At the EAM (force field) level, the Ni-Cu-Al compound Ni₂CuAl (space group P4/mmm) (remark: doubtful: it relaxed to a cell whose proportions differ from the given one's by over 8%) shows a shear modulus (Hill average) of 31.83 GPa, a Young's modulus (Hill average) of 82.05 GPa, an elastic constant C11 of 88.30 GPa, an elastic constant C12 of 59.76 GPa, an elastic constant C13 of 51.71 GPa and an elastic constant C33 of 81.83 GPa.

According to DFT (PBEsol), Hg₂Zn₂S₃Te (space group P3m1) has a shear modulus (Hill average) of 17.31 GPa, a Young's modulus (Hill average) of 47.21 GPa, an elastic constant C11 of 77.16 GPa, an elastic constant C12 of 44.85 GPa, an elastic constant C13 of 42.09 GPa and an elastic constant C33 of 112.3 GPa.